First-principles data

Task: estimate the DFT-r2SCAN result for Heusler VCo₂Ga.
Answer: average DOS within approximately ±0.2 eV of the Fermi level 0.294 states/eV per atom, average band velocity magnitude at E_F 3.344 10⁵ m/s, spin polarization around the Fermi energy 95.82 %, polycrystalline shear modulus in the Voigt-Reuss-Hill approximation 108.1 GPa, Young's modulus E in the Hill approximation 277.0 GPa and elastic modulus C11 299.4 GPa

Q: What does rMS-RPBEl give for Sc3Pd2Ga4 in P-6?
A: The average DOS within approximately ±0.2 eV of the Fermi level is 0.362 states/eV per atom.

Q: What does SCAN give for tetragonal ZrNbSi₂Bi₂ in No. 99 (-2.4% [001] uniaxial strain) (remark: doubtful)?
A: The average DOS within approximately ±0.2 eV of the Fermi level is 0.320 states/eV per atom.

Q: What does WC give for cubic RuH₃ in No. 221?
A: The average DOS within approximately ±0.2 eV of the Fermi level is 0.345 states/eV per atom, the average band velocity magnitude at E_F is 5.841 10⁵ m/s, the polycrystalline shear modulus in the Voigt-Reuss-Hill approximation is 110.8 GPa, the Young's modulus E in the Hill approximation is 288.4 GPa, the elastic modulus C11 is 514.2 GPa and the elastic modulus C12 is 106.8 GPa.

Q: What does DFT-r2SCAN give for Mg5Hf3 in I4/mmm?
A: The average DOS within approximately ±0.2 eV of the Fermi level is 0.883 states/eV per atom.

Task: estimate the PBEsol+SOC result for tetragonal MoIr₅Si₄ in No. 123.
Answer: average DOS within approximately ±0.2 eV of the Fermi level 0.450 states/eV per atom

Task: estimate the PBEsol+SOC result for rhombohedral VN₂S₆ in No. 146.
Answer: average DOS within approximately ±0.2 eV of the Fermi level 0.415 states/eV per atom

Q: What does EV93 give for hexagonal MnFe in No. 183?
A: The average DOS within approximately ±0.2 eV of the Fermi level is 1.031 states/eV per atom, the spin polarization around the Fermi energy is -25.63 % and the maximum atom-resolved spin moment is 3.522 Bohr magnetons.

Q: What does DFT-r2SCAN give for tetragonal HfWO₄ in No. 119?
A: The average DOS within approximately ±0.2 eV of the Fermi level is 0.440 states/eV per atom.

Q: What does TM give for tetragonal Y₂ZnSi in No. 123 (remark: doubtful)?
A: The average DOS within approximately ±0.2 eV of the Fermi level is 0.451 states/eV per atom.

Task: estimate the DFT-r2SCAN result for V2Ru3Ir3 in R-3m (+3.6% shear strain between [0001] and [11-20]).
Answer: average DOS within approximately ±0.2 eV of the Fermi level 0.756 states/eV per atom, E_strained − E_unstrained 8.746 meV atom⁻¹ and stress in shear 5.729 GPa

Task: estimate the HSE03 result for Ti2NbSiGe5 in C2 (at 2 GPa).
Answer: average DOS within approximately ±0.2 eV of the Fermi level 0.272 states/eV per atom

Task: estimate the DFT-PBEsol result for SnGe in F-43m.
Answer: average DOS within approximately ±0.2 eV of the Fermi level 0.043 states/eV per atom, polycrystalline shear modulus in the Voigt-Reuss-Hill approximation 31.15 GPa, Young's modulus E in the Hill approximation 78.20 GPa, elastic modulus C11 83.06 GPa, elastic modulus C12 38.32 GPa and elastic modulus C44 38.89 GPa

Task: estimate the revTPSS result for orthorhombic InGa₄P₂Bi₃ in No. 44.
Answer: average DOS within approximately ±0.2 eV of the Fermi level 0.094 states/eV per atom

Task: estimate the AM05 result for TiWCSi in R3m.
Answer: average DOS within approximately ±0.2 eV of the Fermi level 0.728 states/eV per atom and average band velocity magnitude at E_F 3.800 10⁵ m/s

Q: What does HSE03 give for cubic MgZrPd₂ in No. 225?
A: The average DOS within approximately ±0.2 eV of the Fermi level is 0.521 states/eV per atom, the average band velocity magnitude at E_F is 6.344 10⁵ m/s, the polycrystalline shear modulus in the Voigt-Reuss-Hill approximation is 38.63 GPa, the Young's modulus E in the Hill approximation is 105.3 GPa, the elastic modulus C11 is 165.6 GPa and the elastic modulus C12 is 109.2 GPa.

Task: estimate the DFT-r2SCAN result for Mo3Pt3Co2 in Pmm2 (+3% shear strain between [001] and [100]).
Answer: average DOS within approximately ±0.2 eV of the Fermi level 0.777 states/eV per atom, spin polarization around the Fermi energy -20.84 % and maximum atom-resolved spin moment 1.823 Bohr magnetons

Q: What does DFT-PBEsol give for hexagonal LaNi₂Ga in No. 194?
A: The average DOS within approximately ±0.2 eV of the Fermi level is 0.731 states/eV per atom.

Task: estimate the DFT-PBEsol result for tetragonal NbRu₂Al₃ in No. 123 (applied [001]–[100] shear of +1.12%).
Answer: average DOS within approximately ±0.2 eV of the Fermi level 0.742 states/eV per atom, E_strained − E_unstrained 0.689 meV atom⁻¹ and stress in shear 1.397 GPa

Q: What does MGGAC give for orthorhombic MoRuCo in No. 38 (+1% equibiaxial strain in (001))?
A: The average DOS within approximately ±0.2 eV of the Fermi level is 0.948 states/eV per atom.

Q: What does vdW-DF2 give for alpha′-Ag₃In (-1.2% [110] uniaxial strain)?
A: The average DOS within approximately ±0.2 eV of the Fermi level is 0.348 states/eV per atom, the average band velocity magnitude at E_F is 10.89 10⁵ m/s, the E_strained − E_unstrained is -0.337 meV atom⁻¹ and the uniaxial tensile stress (negative in compression) is -0.123 GPa.

Q: What does DFT-HSE06 give for hexagonal V₂GaSi in No. 194?
A: The average DOS within approximately ±0.2 eV of the Fermi level is 0.562 states/eV per atom.

Q: What does LAK give for MoNbCSi in R3m (at 3 GPa)?
A: The average DOS within approximately ±0.2 eV of the Fermi level is 0.802 states/eV per atom and the average band velocity magnitude at E_F is 3.758 10⁵ m/s.

Q: What does DFT (LDA) give for Cr7Ge in Pm-3 (-2% biaxial strain in the (111) plane)?
A: The average DOS within approximately ±0.2 eV of the Fermi level is 0.965 states/eV per atom.